Calculated properties

We ran DD-PBE0 on HSE06 geometries on vanadium replacing silicon in beta-trisilicon tetranitride (charge -2, spin 3/2, about Cs symmetry, nucleus: V with 4 N at 1.98 to 2.00 Å, part of the defect and with the most spin) (remark: transition-metal guests' couplings missed their lab check; the orbital term is left out, and may be large) and found that its isotropic ⁵¹V hyperfine coupling constant is -94.5 MHz and its b(⁵¹V) (A∥ = a + 2b) is -17.4 MHz. We ran PBEsol on HSE06 geometries on vanadium replacing silicon neighboring a carbon-site vacancy in 4H-carborundum (4H polytype, charge 0, spin 1/2, on the hexagonal site of C and the hexagonal site of Si, about Cs symmetry, nucleus: V with 3 C at 2.05 Å, part of the defect and with the most spin) (remark: transition-metal guests' couplings missed their lab check; the orbital term is left out, and may be large) and found that its isotropic ⁵¹V hyperfine coupling constant is -50.1 MHz and its b(⁵¹V) (A∥ = a + 2b) is -50.8 MHz.